First-principles data

G0W0@ωB97X-D3(BJ)//ωB97X-D3(BJ) predicts that gaseous NbF3Cl2 (name: dichlorotrifluoroniobium) (remark: not checked against measurements) has a BE of occupied level 1 (levels counted from the highest, degeneracies grouped) of 12.8 eV, a BE of occupied level 2 (levels counted from the highest, degeneracies grouped) of 12.9 eV, a BE of occupied level 3 (levels counted from the highest, degeneracies grouped) of 12.9 eV, a BE of occupied level 4 (levels counted from the highest, degeneracies grouped) of 13.4 eV, a BE of occupied level 5 (levels counted from the highest, degeneracies grouped) of 14.1 eV and a BE of occupied level 6 (levels counted from the highest, degeneracies grouped) of 14.7 eV.

G0W0@ωB97X-D3(BJ)//ωB97X-D3(BJ) gives gaseous MoO(OMe)2 (name: dimethoxooxomolybdenum) (remark: not checked against measurements; a ground state's spin is unsure) a BE of occupied level 1 (levels counted from the highest, degeneracies grouped) of 7.3 eV, a BE of occupied level 2 (levels counted from the highest, degeneracies grouped) of 11.1 eV, a BE of occupied level 3 (levels counted from the highest, degeneracies grouped) of 12.0 eV, a BE of occupied level 4 (levels counted from the highest, degeneracies grouped) of 12.6 eV, a BE of occupied level 5 (levels counted from the highest, degeneracies grouped) of 13.3 eV and a BE of occupied level 6 (levels counted from the highest, degeneracies grouped) of 16.0 eV.

G0W0@ωB97X-D3(BJ)//ωB97X-D3(BJ) gives gaseous CHCl2I (name: dichloroiodomethane) a BE of occupied level 1 (levels counted from the highest, degeneracies grouped) of 10.2 eV, a BE of occupied level 2 (levels counted from the highest, degeneracies grouped) of 11.3 eV, a BE of occupied level 3 (levels counted from the highest, degeneracies grouped) of 11.8 eV, a BE of occupied level 4 (levels counted from the highest, degeneracies grouped) of 12.5 eV, a BE of occupied level 5 (levels counted from the highest, degeneracies grouped) of 15.0 eV and a BE of occupied level 6 (levels counted from the highest, degeneracies grouped) of 15.7 eV.

G0W0@ωB97X-D3(BJ)//ωB97X-D3(BJ) predicts that gaseous IrI (name: iridium monoiodide) (remark: not checked against measurements) has a BE of occupied level 1 (levels counted from the highest, degeneracies grouped) of 8.2 eV, a BE of occupied level 2 (levels counted from the highest, degeneracies grouped) of 8.5 eV, a BE of occupied level 3 (levels counted from the highest, degeneracies grouped) of 8.8 eV, a BE of occupied level 4 (levels counted from the highest, degeneracies grouped) of 9.0 eV, a BE of occupied level 5 (levels counted from the highest, degeneracies grouped) of 9.1 eV and a BE of occupied level 6 (levels counted from the highest, degeneracies grouped) of 9.4 eV.

G0W0@ωB97X-D3(BJ)//ωB97X-D3(BJ) predicts that gaseous TeHF (name: fluorohydridotellurium) has a BE of occupied level 1 (levels counted from the highest, degeneracies grouped) of 9.0 eV.

G0W0@ωB97X-D3(BJ)//ωB97X-D3(BJ) gives gaseous Al(OH) (name: hydroxoaluminium) a BE of occupied level 1 (levels counted from the highest, degeneracies grouped) of 9.0 eV.

G0W0@ωB97X-D3(BJ)//ωB97X-D3(BJ) gives gaseous Pd(acac)2 (name: bis(acetylacetonato)palladium) (remark: not checked against measurements) a BE of occupied level 1 (levels counted from the highest, degeneracies grouped) of 8.1 eV, a BE of occupied level 2 (levels counted from the highest, degeneracies grouped) of 8.8 eV, a BE of occupied level 3 (levels counted from the highest, degeneracies grouped) of 8.8 eV, a BE of occupied level 4 (levels counted from the highest, degeneracies grouped) of 9.2 eV, a BE of occupied level 5 (levels counted from the highest, degeneracies grouped) of 9.7 eV and a BE of occupied level 6 (levels counted from the highest, degeneracies grouped) of 9.8 eV.

G0W0@ωB97X-D3(BJ)//ωB97X-D3(BJ) predicts that gaseous RuClBr (name: bromochlororuthenium) (remark: not checked against measurements) has a BE of occupied level 1 (levels counted from the highest, degeneracies grouped) of 10.0 eV, a BE of occupied level 2 (levels counted from the highest, degeneracies grouped) of 10.3 eV, a BE of occupied level 3 (levels counted from the highest, degeneracies grouped) of 10.4 eV, a BE of occupied level 4 (levels counted from the highest, degeneracies grouped) of 10.9 eV, a BE of occupied level 5 (levels counted from the highest, degeneracies grouped) of 11.6 eV and a BE of occupied level 6 (levels counted from the highest, degeneracies grouped) of 11.8 eV.

G0W0@ωB97X-D3(BJ)//ωB97X-D3(BJ) gives gaseous AlMe(NHtBu) (name: (tert-butylamido)(methyl)aluminium) (remark: not checked against measurements) a BE of occupied level 1 (levels counted from the highest, degeneracies grouped) of 7.4 eV, a BE of occupied level 2 (levels counted from the highest, degeneracies grouped) of 8.9 eV, a BE of occupied level 3 (levels counted from the highest, degeneracies grouped) of 10.5 eV, a BE of occupied level 4 (levels counted from the highest, degeneracies grouped) of 10.9 eV, a BE of occupied level 5 (levels counted from the highest, degeneracies grouped) of 11.8 eV and a BE of occupied level 6 (levels counted from the highest, degeneracies grouped) of 12.1 eV.

G0W0@ωB97X-D3(BJ)//ωB97X-D3(BJ) predicts that gaseous ReO2Br (name: bromodioxorhenium) (remark: not checked against measurements) has a BE of occupied level 1 (levels counted from the highest, degeneracies grouped) of 9.5 eV, a BE of occupied level 2 (levels counted from the highest, degeneracies grouped) of 12.2 eV, a BE of occupied level 3 (levels counted from the highest, degeneracies grouped) of 12.3 eV, a BE of occupied level 4 (levels counted from the highest, degeneracies grouped) of 12.5 eV, a BE of occupied level 5 (levels counted from the highest, degeneracies grouped) of 12.9 eV and a BE of occupied level 6 (levels counted from the highest, degeneracies grouped) of 13.8 eV.

G0W0@ωB97X-D3(BJ)//ωB97X-D3(BJ) gives gaseous VEt3(OH) (name: triethyl(hydroxo)vanadium) (remark: not checked against measurements) a BE of occupied level 1 (levels counted from the highest, degeneracies grouped) of 7.7 eV, a BE of occupied level 2 (levels counted from the highest, degeneracies grouped) of 9.2 eV, a BE of occupied level 3 (levels counted from the highest, degeneracies grouped) of 9.4 eV, a BE of occupied level 4 (levels counted from the highest, degeneracies grouped) of 9.4 eV, a BE of occupied level 5 (levels counted from the highest, degeneracies grouped) of 9.4 eV and a BE of occupied level 6 (levels counted from the highest, degeneracies grouped) of 11.7 eV.

G0W0@ωB97X-D3(BJ)//ωB97X-D3(BJ) predicts that gaseous Zr(NH2)2(NMe2)2 (name: diamidobis(dimethylamido)zirconium) (remark: not checked against measurements) has a BE of occupied level 1 (levels counted from the highest, degeneracies grouped) of 8.0 eV, a BE of occupied level 2 (levels counted from the highest, degeneracies grouped) of 8.3 eV, a BE of occupied level 3 (levels counted from the highest, degeneracies grouped) of 8.8 eV, a BE of occupied level 4 (levels counted from the highest, degeneracies grouped) of 9.3 eV, a BE of occupied level 5 (levels counted from the highest, degeneracies grouped) of 10.9 eV and a BE of occupied level 6 (levels counted from the highest, degeneracies grouped) of 12.2 eV.